Relaxed structures from a DFT study of interstitial Mo in Bi3SbTe6 (R-3m)

They can include metastable forms and reference structures, such as a clean host or a free molecule. Learned potentials proposed many of the starting structures, and made any amorphous part.

A periodic cell (Bi18MoSb6Te36, charge -4), relaxed in DD-RSH-CAM:
61
Lattice="-4.3691 -2.5225 -10.4233 8.7383 5.045 -10.4233 0 -15.1351 0" pbc="T T T"
Sb 4.454 -7.581 -18.817
Bi 4.222 -0.025 -18.825
Te 4.311 -10.027 -17.136
Te 2.221 -6.278 -17.098
Te 4.44 -2.525 -17.05
Te 2.131 1.232 -16.948
Te -0.015 -12.696 -14.4
Te 2.106 -1.232 -14.4
Te 4.539 2.622 -14.391
Te 2.264 -8.679 -14.258
Te 6.723 -1.266 -14.258
Te 6.535 -8.73 -14.205
Te 4.353 -5.034 -14.178
Te 0.022 -5.209 -14.095
Bi 2.308 -11.35 -12.66
Sb -0.008 -0.006 -12.713
Bi 4.432 0.108 -12.659
Bi 6.643 3.837 -12.503
Bi -2.231 -11.317 -12.398
Bi -0.011 -7.688 -12.38
Sb 4.423 -7.612 -12.431
Bi -2.082 -3.785 -12.396
Bi 2.193 -3.842 -12.398
Bi 6.444 -3.734 -12.382
Te 2.071 1.197 -11.039
Te 4.348 -10.099 -10.573
Te 6.536 1.25 -10.572
Te -2.19 -6.301 -10.454
Te 6.555 -6.313 -10.455
Te -2.148 -13.874 -10.367
Te 0.122 -10.278 -10.364
Te -4.336 -10.052 -10.427
Te 2.235 -6.296 -10.427
Te -4.352 -2.513 -10.415
Te 0.02 -2.49 -10.367
Te 4.27 -2.322 -10.365
Bi -2.125 -8.924 -8.374
Bi 6.458 -8.944 -8.403
Sb 0.033 -4.963 -8.394
Bi 4.318 -4.945 -8.376
Bi 2.222 -8.848 -8.291
Bi -2.138 -1.234 -8.319
Bi 6.555 -1.217 -8.289
Bi 0.5 -12.716 -8.241
Bi 2.346 -0.777 -8.241
Sb 3.566 2.059 -8.223
Te -2.252 -11.423 -6.673
Te 0.042 -7.549 -6.676
Te -2.157 -3.865 -6.712
Te 2.091 -3.806 -6.674
Te 4.401 -7.506 -6.629
Te -0.077 -0.046 -6.372
Te 2.064 -11.153 -6.143
Te 4.48 -0.203 -6.142
Mo 4.247 2.453 -5.524
Te 2.089 1.207 -4.001
Te 2.185 -6.326 -3.753
Te 0.077 -2.588 -3.781
Te -0.131 -9.99 -3.673
Bi 0.05 -12.524 -1.973
Sb -0.013 -4.976 -2.006

A periodic cell (Bi18MoSb6Te36, charge +6), relaxed in DD-RSH-CAM:
61
Lattice="-4.3691 -2.5225 -10.4233 8.7383 5.045 -10.4233 0 -15.1351 0" pbc="T T T"
Te 4.381 -5.104 -20.797
Sb 4.386 -7.348 -18.995
Bi 4.327 -0.158 -18.994
Te 2.28 -6.326 -17.077
Te 4.395 -10.122 -16.982
Te 4.324 -2.503 -17.012
Te 2.208 1.274 -16.859
Mo 4.38 2.529 -16.445
Te -0.015 -5.031 -14.304
Te 0.001 -12.679 -14.222
Te 2.223 -8.811 -14.194
Te 6.507 -8.818 -14.18
Te 4.378 -5.13 -14.241
Te 2.126 -1.226 -14.221
Te 6.588 -1.238 -14.193
Te 4.4 2.54 -13.944
Sb -0.029 -15.15 -12.61
Bi -2.244 -11.298 -12.551
Sb 4.434 -7.6 -12.569
Bi -0.008 -7.542 -12.563
Bi 2.2 -3.861 -12.551
Bi 6.571 -3.804 -12.563
Bi -2.095 -3.79 -12.475
Bi 1.952 -11.24 -12.372
Bi 4.349 -0.256 -12.371
Bi 6.758 3.902 -12.295
Te -2.168 -13.847 -10.451
Te 0.031 -2.52 -10.452
Te -0.074 -10.052 -10.44
Te 4.337 -10.084 -10.442
Te -2.201 -6.34 -10.415
Te 2.14 -6.265 -10.375
Te 6.516 -6.303 -10.414
Te 4.364 -2.605 -10.439
Te -4.327 -2.497 -10.387
Te 6.543 1.231 -10.442
Te 2.235 1.291 -10.346
Bi 6.395 -8.785 -8.57
Sb 0.198 -5.138 -8.574
Sb 4.171 2.408 -8.563
Bi -1.981 -16.277 -8.54
Bi -0.032 -12.57 -8.32
Bi 2.157 -8.872 -8.299
Bi -2.21 -8.772 -8.253
Bi 4.405 -5.095 -8.252
Bi 2.205 -1.309 -8.32
Bi 6.502 -1.262 -8.298
Te -2.275 -11.392 -6.66
Te 0.029 -7.474 -6.655
Te 2.103 -3.84 -6.661
Te 2.229 -11.417 -6.648
Te 4.362 -7.616 -6.588
Te -2.198 -3.744 -6.559
Te 0.022 0.014 -6.614
Te 4.333 0.073 -6.648
Te 0.004 -10.109 -3.882
Te 2.115 -6.255 -3.817
Te -0.015 -2.568 -3.757
Te 2.244 1.296 -3.786
Bi 0.038 -12.531 -2.052
Sb 0.004 -4.972 -2.146

A periodic cell (Bi18MoSb6Te36, charge -3, net moment 1 μB), relaxed in DD-RSH-CAM:
61
Lattice="-4.3691 -2.5225 -10.4233 8.7383 5.045 -10.4233 0 -15.1351 0" pbc="T T T"
Sb 4.433 -7.6 -18.826
Bi 4.227 -0.03 -18.8
Te 4.333 -10.03 -17.116
Te 2.254 -6.281 -17.092
Te 4.438 -2.535 -17.026
Te 2.147 1.24 -16.889
Te -0.018 -12.739 -14.389
Te 2.066 -1.212 -14.388
Te 4.498 2.596 -14.349
Te 2.272 -8.699 -14.228
Te 6.539 -8.736 -14.178
Te 0.038 -5.152 -14.152
Te 4.376 -5.039 -14.176
Te 6.708 -1.252 -14.227
Bi 2.283 -11.348 -12.613
Sb 0.023 0.014 -12.591
Bi 4.422 0.084 -12.612
Bi 6.605 3.813 -12.48
Bi -2.187 -11.331 -12.446
Bi 0.011 -7.626 -12.4
Sb 4.416 -7.591 -12.413
Bi -2.091 -3.773 -12.44
Bi 2.199 -3.796 -12.446
Bi 6.509 -3.745 -12.399
Te 2.066 1.192 -10.92
Te 4.352 -10.104 -10.525
Te 6.533 1.252 -10.525
Te -2.131 -13.86 -10.357
Te 0.101 -10.216 -10.372
Te -4.313 -10.069 -10.431
Te -2.182 -6.276 -10.436
Te 2.23 -6.269 -10.43
Te 6.58 -6.318 -10.436
Te -4.356 -2.515 -10.421
Te 0.038 -2.483 -10.357
Te 4.309 -2.372 -10.37
Bi -2.118 -8.868 -8.373
Bi 6.457 -8.936 -8.377
Bi 2.236 -8.728 -8.404
Sb 0.003 -4.972 -8.402
Bi 4.369 -4.967 -8.372
Bi -2.19 -1.265 -8.377
Bi 6.668 -1.269 -8.406
Bi 0.272 -12.748 -8.235
Bi 2.201 -0.958 -8.235
Sb 3.541 2.044 -8.107
Te -2.217 -11.404 -6.681
Te 0.056 -7.52 -6.669
Te -2.153 -3.846 -6.692
Te 2.123 -3.785 -6.681
Te 4.393 -7.5 -6.601
Te -0.117 -15.201 -6.422
Te 2.064 -11.121 -6.318
Te 4.51 -0.22 -6.321
Mo 4.199 2.424 -5.498
Te 2.102 -13.919 -4.018
Te 2.193 -6.303 -3.754
Te 0.074 -2.582 -3.754
Te -0.071 -10.004 -3.727
Bi 0.054 -12.537 -2.015
Sb 0.002 -4.993 -1.991

A periodic cell (Bi18MoSb6Te36, charge +5, net moment 1 μB), relaxed in DD-RSH-CAM:
61
Lattice="-4.3691 -2.5225 -10.4233 8.7383 5.045 -10.4233 0 -15.1351 0" pbc="T T T"
Te 4.367 -5.055 -20.829
Sb 4.33 -7.553 -18.76
Bi 4.487 -0.065 -18.826
Te 2.035 1.173 -17.198
Te 4.331 -10.02 -17.056
Te 2.226 -6.312 -17.078
Te 4.396 -2.532 -17.048
Te 4.418 -12.571 -14.286
Te 2.286 -8.782 -14.212
Te 6.533 -8.746 -14.217
Te 0 -5.082 -14.228
Te 4.358 -5.073 -14.199
Te 6.633 -1.204 -14.211
Te 0.026 -12.746 -14.118
Te 2.033 -1.16 -14.102
Bi -2.239 -11.39 -12.466
Bi 2.324 -11.309 -12.455
Bi 6.599 -11.309 -12.536
Bi 0.072 -7.616 -12.487
Sb 4.402 -7.517 -12.527
Bi -2.179 -3.885 -12.45
Bi 6.532 -3.708 -12.484
Bi 4.443 0.109 -12.483
Bi 2.129 -3.864 -12.444
Sb 0.009 -0.014 -12.195
Te 4.384 -10.057 -10.506
Te 2.194 -6.305 -10.451
Te 6.513 1.287 -10.461
Te -2.211 -13.866 -10.35
Te 2.16 -13.879 -10.43
Te 0.019 -10.121 -10.42
Te -2.177 -6.309 -10.415
Te 6.561 -6.305 -10.419
Te -0.005 -2.533 -10.363
Te 4.351 -2.486 -10.422
Sb 4.392 2.503 -8.656
Bi -2.174 -8.896 -8.354
Bi 2.232 -8.831 -8.362
Bi 6.545 -8.717 -8.388
Sb 0.009 -5.107 -8.36
Bi 4.334 -4.995 -8.367
Bi 2.056 -1.295 -8.362
Bi 6.633 -1.248 -8.41
Bi -2.23 -16.421 -8.327
Bi -0.076 -12.702 -8.348
Te 2.215 -11.4 -6.665
Te 0.026 -7.525 -6.667
Te 4.351 0.163 -6.748
Te -2.275 -11.402 -6.628
Te 4.372 -7.54 -6.623
Te -2.12 -3.863 -6.647
Te 2.108 -3.839 -6.647
Te -0.052 -0.036 -6.553
Mo 4.35 -12.594 -5.227
Te -0.035 -10.061 -3.801
Te 2.135 -6.305 -3.762
Te 0.043 -2.606 -3.794
Te 2.296 1.326 -3.696
Sb 0.059 -5.077 -2.128
Bi -0.054 -12.549 -2.021
Te 0.005 0.002 -0.013

A periodic cell (Bi18MoSb6Te36, charge +2, net moment 4 μB), relaxed in DD-RSH-CAM:
61
Lattice="-4.3691 -2.5225 -10.4233 8.7383 5.045 -10.4233 0 -15.1351 0" pbc="T T T"
Sb 4.349 -7.559 -18.767
Bi 4.425 -0.075 -18.839
Te 4.346 -10.018 -17.075
Te 2.237 -6.311 -17.098
Te 4.397 -2.535 -17.051
Te 2.107 1.215 -17.136
Te 4.407 2.543 -14.256
Te 2.252 -8.808 -14.202
Te 6.505 -8.772 -14.197
Te 0.001 -5.079 -14.229
Te 4.347 -5.094 -14.175
Te 6.605 -1.21 -14.203
Te 0.01 -12.712 -14.128
Te 2.106 -1.201 -14.13
Bi 2.281 -11.331 -12.464
Bi 0.042 -7.602 -12.491
Sb 4.372 -7.545 -12.487
Bi 6.545 -3.728 -12.492
Bi 4.434 0.073 -12.464
Bi 6.592 3.807 -12.502
Bi -2.243 -11.347 -12.439
Bi -2.147 -3.873 -12.443
Bi 2.159 -3.836 -12.44
Sb 0.008 0.004 -12.262
Te 4.38 -10.074 -10.456
Te 6.571 1.263 -10.457
Te -2.2 -13.875 -10.388
Te 0.017 -10.117 -10.426
Te -2.18 -6.311 -10.427
Te 2.187 -6.303 -10.429
Te 6.551 -6.299 -10.427
Te -4.365 -2.52 -10.427
Te -0.009 -2.537 -10.388
Te 4.354 -2.494 -10.426
Te 2.186 1.262 -10.418
Sb 4.353 2.514 -8.561
Bi -0.068 -12.688 -8.39
Bi -2.179 -8.881 -8.361
Bi 2.213 -8.77 -8.424
Bi 6.516 -8.743 -8.414
Bi 4.326 -5.012 -8.362
Bi 2.085 -1.284 -8.389
Bi 6.619 -1.267 -8.425
Sb -0.005 -5.067 -8.343
Bi -2.216 -1.28 -8.345
Te 2.249 -11.393 -6.711
Te 0.022 -7.52 -6.673
Te 4.366 0.078 -6.713
Te -2.236 -11.397 -6.643
Te 4.372 -7.533 -6.627
Te -2.135 -3.839 -6.649
Te 2.12 -3.806 -6.641
Te -0.032 -0.019 -6.589
Mo 4.368 2.522 -5.243
Te -0.028 -10.073 -3.807
Te 2.131 -6.3 -3.75
Te 0.025 -2.592 -3.772
Te 2.286 1.32 -3.704
Sb 0.02 -5.053 -2.064
Bi -0.059 -12.537 -2.02
Te 0.004 -7.566 -0.006

A periodic cell (Bi18MoSb6Te36, net moment 4 μB), relaxed in DD-RSH-CAM:
61
Lattice="-4.3691 -2.5225 -10.4233 8.7383 5.045 -10.4233 0 -15.1351 0" pbc="T T T"
Sb 4.353 -7.573 -18.798
Bi 4.377 -0.055 -18.823
Te 4.344 -10.014 -17.09
Te 2.228 -6.31 -17.116
Te 4.391 -2.528 -17.051
Te 2.217 1.277 -16.976
Te 0.013 -12.749 -14.232
Te 2.259 -8.812 -14.189
Te 6.519 -8.767 -14.191
Te 0 -5.103 -14.24
Te 4.344 -5.076 -14.194
Te 2.074 -1.18 -14.237
Te 6.605 -1.202 -14.188
Te 4.422 2.552 -14.241
Bi -2.241 -11.336 -12.472
Bi 2.26 -11.349 -12.475
Bi 0.012 -7.61 -12.493
Bi -2.134 -3.805 -12.491
Bi 2.169 -3.839 -12.473
Bi 6.524 -3.751 -12.493
Bi 4.407 0.064 -12.476
Bi 6.6 3.811 -12.476
Sb 4.385 -7.594 -12.429
Sb 0.084 0.049 -12.331
Te 4.382 -10.065 -10.482
Te 2.193 -6.298 -10.453
Te 6.581 1.258 -10.482
Te -2.177 -13.876 -10.38
Te 0.022 -10.14 -10.424
Te -2.181 -6.291 -10.443
Te 6.568 -6.31 -10.443
Te -4.347 -2.509 -10.436
Te 0.002 -2.517 -10.379
Te 4.336 -2.477 -10.423
Te 2.156 1.244 -10.44
Bi -0.046 -12.667 -8.381
Bi -2.191 -8.857 -8.394
Bi 2.208 -8.788 -8.424
Bi 6.509 -8.796 -8.399
Sb -0.013 -5.056 -8.375
Bi 4.341 -5.036 -8.395
Bi -2.188 -1.264 -8.363
Bi 2.114 -1.273 -8.38
Bi 6.601 -1.264 -8.425
Sb 4.307 2.486 -8.135
Te -2.253 -11.376 -6.661
Te 0.019 -7.529 -6.693
Te -2.131 -3.843 -6.665
Te 2.129 -3.832 -6.661
Te 4.375 -7.541 -6.628
Te -0.02 -0.01 -6.581
Te 2.103 -11.298 -6.517
Te 4.379 -0.096 -6.519
Mo 4.351 2.513 -5.41
Te 2.271 -13.822 -3.847
Te -0.046 -10.064 -3.817
Te 2.144 -6.311 -3.771
Te 0.034 -2.585 -3.768
Bi 0.007 -12.558 -2.066
Sb -0.015 -5.017 -2.005
Te 0.012 -7.563 -0.029

A periodic cell (Bi18MoSb6Te36, net moment 4 μB), relaxed in DD-RSH-CAM:
61
Lattice="-4.3691 -2.5225 -10.4233 8.7383 5.045 -10.4233 0 -15.1351 0" pbc="T T T"
Sb 4.363 -7.581 -18.807
Bi 4.387 -0.059 -18.835
Te 4.362 -10.019 -17.109
Te 2.245 -6.33 -17.128
Te 4.374 -2.532 -17.037
Te 2.249 1.299 -17.013
Te 0.004 -12.708 -14.203
Te 2.259 -8.818 -14.174
Te 6.506 -8.784 -14.172
Te 0.002 -5.077 -14.249
Te 4.36 -5.089 -14.184
Te 2.105 -1.208 -14.204
Te 6.599 -1.203 -14.174
Te 4.412 2.547 -14.239
Bi 2.257 -11.35 -12.463
Bi -2.222 -11.327 -12.479
Bi 0.014 -7.588 -12.499
Bi -2.142 -3.803 -12.482
Bi 2.187 -3.827 -12.481
Bi 6.544 -3.762 -12.5
Bi 4.405 0.062 -12.463
Bi 6.584 3.801 -12.462
Sb 4.392 -7.603 -12.418
Sb 0.06 0.034 -12.348
Te 4.374 -10.058 -10.463
Te 6.582 1.249 -10.462
Te -2.177 -13.869 -10.413
Te 0.009 -10.116 -10.423
Te -2.183 -6.303 -10.431
Te 2.189 -6.305 -10.435
Te 6.557 -6.306 -10.43
Te -4.356 -2.515 -10.429
Te 0.007 -2.519 -10.414
Te 4.351 -2.502 -10.424
Te 2.149 1.241 -10.447
Bi -0.05 -12.664 -8.377
Bi -2.204 -8.838 -8.387
Bi 2.192 -8.77 -8.428
Bi 6.512 -8.783 -8.41
Bi 4.352 -5.055 -8.388
Sb -0.015 -5.044 -8.384
Bi -2.183 -1.261 -8.382
Bi 2.115 -1.279 -8.378
Bi 6.607 -1.285 -8.428
Sb 4.323 2.497 -8.15
Te -2.245 -11.383 -6.668
Te 0.009 -7.503 -6.703
Te -2.127 -3.825 -6.686
Te 2.127 -3.821 -6.668
Te 2.1 -11.292 -6.565
Te 4.365 -7.554 -6.613
Te 4.378 -0.103 -6.567
Te -0.022 -0.013 -6.585
Mo 4.359 2.517 -5.386
Te 2.231 -13.845 -3.822
Te -0.024 -10.073 -3.826
Te 2.141 -6.293 -3.759
Te 0.015 -2.587 -3.748
Bi 0.004 -12.567 -2.058
Sb -0.02 -5.008 -1.994
Te 0.003 -7.564 -0.011

A periodic cell (Bi18MoSb6Te36, charge -2, net moment 2 μB), relaxed in DD-RSH-CAM:
61
Lattice="-4.3691 -2.5225 -10.4233 8.7383 5.045 -10.4233 0 -15.1351 0" pbc="T T T"
Sb 4.37 -7.588 -18.799
Bi 4.337 -0.037 -18.822
Te 4.35 -10.017 -17.097
Te 2.224 -6.33 -17.06
Te 4.367 -2.517 -16.994
Te 2.205 1.272 -16.986
Te 0.032 -12.805 -14.29
Te 0.024 -5.08 -14.251
Te 2.032 -1.138 -14.292
Te 2.259 -8.806 -14.181
Te 6.507 -8.759 -14.181
Te 4.369 -5.079 -14.201
Te 6.612 -1.203 -14.181
Te 4.416 2.548 -14.228
Bi 2.235 -11.35 -12.474
Bi -2.19 -11.326 -12.486
Bi 0.011 -7.572 -12.484
Bi -2.14 -3.78 -12.501
Bi 2.205 -3.8 -12.485
Bi 6.555 -3.77 -12.486
Bi 4.393 0.041 -12.475
Bi 6.588 3.804 -12.461
Sb 4.4 -7.58 -12.403
Sb 0.056 0.033 -12.385
Te -4.324 -10.089 -10.451
Te 4.366 -10.052 -10.474
Te 2.207 -6.267 -10.451
Te 6.584 1.237 -10.474
Te -2.21 -13.853 -10.376
Te 0.019 -10.122 -10.399
Te -2.177 -6.288 -10.435
Te 6.573 -6.308 -10.436
Te 0.004 -2.555 -10.375
Te -4.351 -2.512 -10.427
Te 4.352 -2.488 -10.399
Te 2.119 1.223 -10.45
Bi -2.176 -16.389 -8.376
Bi -0.049 -12.652 -8.376
Bi -2.2 -8.814 -8.357
Bi 6.505 -8.839 -8.399
Bi 2.188 -8.727 -8.416
Bi 4.372 -5.063 -8.356
Sb -0.02 -5.035 -8.375
Bi 2.127 -1.283 -8.375
Bi 6.643 -1.31 -8.415
Sb 4.266 2.463 -8.201
Te -2.13 -3.833 -6.672
Te -2.261 -11.36 -6.642
Te 2.091 -11.28 -6.566
Te 4.373 -7.568 -6.571
Te 0 -7.523 -6.635
Te 2.135 -3.846 -6.64
Te 4.387 -0.117 -6.565
Te -0.016 -0.009 -6.562
Mo 4.297 2.481 -5.481
Te 2.255 1.301 -3.933
Te -0.018 -10.053 -3.829
Te 2.156 -6.29 -3.778
Te 0.035 -2.599 -3.758
Bi 0.028 -12.575 -2.077
Sb 0.007 -5.012 -1.979

A periodic cell (Bi18MoSb6Te36, charge -2, net moment 4 μB), relaxed in DD-RSH-CAM with forces of up to 0.12 eV/Å left:
61
Lattice="-4.3691 -2.5225 -10.4233 8.7383 5.045 -10.4233 0 -15.1351 0" pbc="T T T"
Sb 4.353 -7.59 -18.808
Bi 4.356 -0.029 -18.789
Te 4.35 -9.995 -17.077
Te 2.239 -6.327 -17.085
Te 4.366 -2.534 -17.001
Te 2.259 1.301 -16.922
Te 0.013 -12.714 -14.279
Te 0.004 -5.082 -14.272
Te 2.107 -1.194 -14.281
Te 4.424 2.553 -14.259
Te 2.249 -8.795 -14.201
Te 6.499 -8.77 -14.184
Te 4.352 -5.085 -14.199
Te 6.614 -1.218 -14.201
Bi -2.224 -11.332 -12.463
Bi 2.242 -11.344 -12.488
Bi -0.003 -7.572 -12.501
Bi -2.161 -3.767 -12.514
Bi 2.18 -3.827 -12.461
Bi 6.549 -3.782 -12.503
Bi 4.404 0.047 -12.487
Bi 6.585 3.803 -12.453
Sb 4.396 -7.591 -12.412
Sb 0.094 0.052 -12.402
Te 4.373 -10.067 -10.457
Te 2.129 1.228 -10.481
Te 6.576 1.253 -10.458
Te -2.179 -13.88 -10.391
Te -4.349 -10.089 -10.444
Te 0.013 -10.129 -10.42
Te -2.189 -6.283 -10.435
Te 2.194 -6.29 -10.442
Te 6.57 -6.321 -10.435
Te -4.35 -2.511 -10.41
Te -0.003 -2.515 -10.39
Te 4.342 -2.491 -10.42
Bi -0.05 -12.654 -8.364
Bi -2.199 -8.809 -8.371
Bi 2.186 -8.772 -8.426
Bi 6.522 -8.826 -8.364
Bi 4.378 -5.066 -8.371
Sb -0.029 -5.047 -8.382
Bi -2.184 -1.26 -8.37
Bi 2.123 -1.285 -8.364
Bi 6.605 -1.29 -8.428
Sb 4.256 2.456 -8.182
Te 0.01 -7.51 -6.659
Te -2.115 -3.847 -6.651
Te -2.253 -11.365 -6.645
Te 4.356 -7.56 -6.577
Te 2.138 -3.838 -6.644
Te -0.014 -0.007 -6.551
Te 2.103 -11.292 -6.527
Te 4.383 -0.102 -6.531
Mo 4.371 2.522 -5.445
Te 2.257 -13.83 -3.943
Te -0.027 -10.071 -3.849
Te 2.144 -6.299 -3.778
Te 0.023 -2.598 -3.76
Bi 0.026 -12.6 -2.09
Sb -0.007 -5.009 -1.99

A periodic cell (Bi18MoSb6Te36, charge -1, net moment 3 μB), relaxed in DD-RSH-CAM with forces of up to 0.11 eV/Å left:
61
Lattice="-4.3691 -2.5225 -10.4233 8.7383 5.045 -10.4233 0 -15.1351 0" pbc="T T T"
Sb 4.361 -7.581 -18.806
Bi 4.37 -0.047 -18.826
Te 4.354 -10.016 -17.101
Te 2.233 -6.326 -17.115
Te 4.377 -2.53 -17.041
Te 2.214 1.275 -16.989
Te 0.009 -12.718 -14.252
Te 2.1 -1.196 -14.254
Te 2.254 -8.806 -14.183
Te 6.513 -8.776 -14.177
Te 0.003 -5.09 -14.242
Te 4.352 -5.083 -14.19
Te 6.607 -1.21 -14.183
Te 4.419 2.55 -14.238
Bi 2.245 -11.351 -12.472
Bi -2.229 -11.327 -12.463
Bi 0.004 -7.588 -12.494
Bi -2.143 -3.788 -12.484
Bi 2.182 -3.833 -12.463
Bi 6.539 -3.771 -12.494
Bi 4.399 0.052 -12.471
Bi 6.583 3.801 -12.459
Sb 4.391 -7.598 -12.42
Sb 0.079 0.045 -12.383
Te 4.372 -10.06 -10.47
Te 2.15 1.241 -10.451
Te 6.581 1.248 -10.47
Te -2.173 -13.871 -10.397
Te 0.018 -10.134 -10.423
Te -2.182 -6.299 -10.436
Te 2.193 -6.3 -10.445
Te 6.561 -6.308 -10.435
Te -4.351 -2.512 -10.43
Te 0.007 -2.514 -10.397
Te 4.339 -2.484 -10.421
Bi -0.033 -12.655 -8.376
Bi -2.202 -8.834 -8.388
Bi 2.188 -8.779 -8.428
Bi 6.514 -8.806 -8.401
Bi 4.356 -5.057 -8.389
Sb -0.017 -5.045 -8.382
Bi -2.176 -1.256 -8.378
Bi 2.131 -1.268 -8.376
Bi 6.6 -1.285 -8.429
Sb 4.322 2.496 -8.136
Te -2.253 -11.373 -6.663
Te 0.009 -7.515 -6.691
Te -2.129 -3.833 -6.677
Te 2.132 -3.834 -6.662
Te 4.366 -7.552 -6.618
Te -0.021 -0.011 -6.581
Te 2.098 -11.291 -6.523
Te 4.382 -0.104 -6.527
Mo 4.35 2.512 -5.397
Te 2.254 -13.83 -3.853
Te -0.035 -10.068 -3.82
Te 2.144 -6.301 -3.767
Te 0.025 -2.585 -3.752
Bi 0.017 -12.575 -2.059
Sb -0.016 -5.012 -1.997
Te 0.01 -7.563 -0.022

A periodic cell (Bi18MoSb6Te36, charge +1, net moment 3 μB), relaxed in DD-RSH-CAM:
61
Lattice="-4.3691 -2.5225 -10.4233 8.7383 5.045 -10.4233 0 -15.1351 0" pbc="T T T"
Sb 4.338 -7.553 -18.792
Bi 4.405 -0.043 -18.807
Te 4.34 -10.012 -17.079
Te 2.216 -6.297 -17.122
Te 4.379 -2.524 -17.06
Te 2.229 1.284 -16.98
Te 4.435 2.56 -14.261
Te 0.024 -12.785 -14.19
Te 2.262 -8.806 -14.188
Te 6.524 -8.763 -14.209
Te -0.011 -5.109 -14.243
Te 4.332 -5.073 -14.203
Te 2.049 -1.151 -14.19
Te 6.611 -1.204 -14.188
Bi -2.252 -11.363 -12.491
Bi 2.308 -11.33 -12.463
Bi 0.008 -7.62 -12.487
Bi -2.145 -3.806 -12.503
Bi 2.14 -3.835 -12.492
Bi 6.514 -3.751 -12.488
Bi 4.449 0.096 -12.463
Bi 6.615 3.819 -12.497
Sb 4.383 -7.572 -12.449
Sb 0.085 0.049 -12.269
Te 4.384 -10.065 -10.503
Te 2.191 -6.3 -10.462
Te 6.583 1.261 -10.504
Te -2.189 -13.873 -10.361
Te 0.015 -10.146 -10.431
Te -2.184 -6.295 -10.45
Te 6.563 -6.311 -10.449
Te -4.345 -2.508 -10.439
Te -0.003 -2.526 -10.361
Te 4.329 -2.481 -10.43
Te 2.169 1.252 -10.419
Bi -0.066 -12.688 -8.384
Bi -2.193 -8.857 -8.406
Bi 2.227 -8.823 -8.418
Bi 6.533 -8.777 -8.382
Sb -0.003 -5.079 -8.371
Bi 4.342 -5.037 -8.407
Bi -2.192 -1.265 -8.355
Bi 2.086 -1.28 -8.383
Bi 6.581 -1.228 -8.419
Sb 4.325 2.498 -8.127
Te -2.267 -11.376 -6.667
Te 0.024 -7.544 -6.701
Te -2.132 -3.848 -6.656
Te 2.123 -3.844 -6.668
Te -0.028 -15.149 -6.568
Te 4.372 -7.553 -6.636
Te 2.098 -11.307 -6.509
Te 4.368 -0.097 -6.511
Mo 4.37 2.523 -5.417
Te 2.291 -13.808 -3.828
Te -0.058 -10.071 -3.821
Te 2.142 -6.323 -3.78
Te 0.041 -2.582 -3.786
Bi 0 -12.567 -2.08
Sb 0.002 -5.032 -2.026
Te 0.008 -7.564 -0.039

A periodic cell (Bi18MoSb6Te36, charge +2, net moment 4 μB), relaxed in HSE06:
61
Lattice="-4.3691 -2.5225 -10.4233 8.7383 5.045 -10.4233 0 -15.1351 0" pbc="T T T"
Sb 4.337 -7.564 -18.771
Bi 4.431 -0.07 -18.842
Te 2.086 -13.927 -17.157
Te 4.349 -10.01 -17.098
Te 2.247 -6.308 -17.12
Te 4.393 -2.544 -17.095
Te 4.409 -12.587 -14.219
Te 2.264 -8.8 -14.168
Te 6.495 -8.771 -14.172
Te 0.009 -5.075 -14.183
Te 4.342 -5.1 -14.154
Te 6.62 -1.21 -14.168
Te 0 -12.718 -14.119
Te 2.092 -1.211 -14.119
Bi 2.269 -11.335 -12.459
Bi 0.037 -7.611 -12.483
Sb 4.38 -7.536 -12.485
Bi 6.534 -3.731 -12.482
Bi 4.426 0.066 -12.46
Bi 6.603 3.812 -12.496
Bi -2.231 -11.34 -12.428
Bi -2.156 -3.876 -12.436
Bi 2.172 -3.831 -12.428
Sb 0.013 0.008 -12.258
Te 4.378 -10.078 -10.457
Te 6.569 1.264 -10.457
Te -2.196 -13.876 -10.388
Te 0.018 -10.119 -10.425
Te -2.183 -6.306 -10.426
Te 2.187 -6.305 -10.427
Te 6.554 -6.305 -10.427
Te -0.007 -2.532 -10.387
Te 4.353 -2.493 -10.427
Te 2.186 1.262 -10.418
Sb 4.351 2.511 -8.573
Bi -0.059 -12.679 -8.393
Bi -2.167 -8.88 -8.37
Bi 2.199 -8.777 -8.432
Bi 6.525 -8.738 -8.419
Bi 4.333 -5.005 -8.37
Bi -2.229 -1.286 -8.352
Bi 2.098 -1.279 -8.393
Bi 6.605 -1.272 -8.433
Sb -0.012 -5.075 -8.347
Te -2.252 -11.399 -6.678
Te 2.27 -11.392 -6.727
Te 0.027 -7.513 -6.696
Te 4.362 -7.539 -6.671
Te -2.125 -3.84 -6.675
Te 2.109 -3.816 -6.678
Te 4.374 0.094 -6.727
Te -0.035 -0.021 -6.629
Mo 4.369 2.522 -5.233
Te -0.022 -10.066 -3.76
Te 0.022 -2.601 -3.75
Te 2.122 -6.302 -3.73
Te 2.3 1.327 -3.686
Sb 0.032 -5.05 -2.062
Bi -0.067 -12.541 -2.014
Te 0.002 -7.566 -0.004
Te 0.004 0.003 -0.003
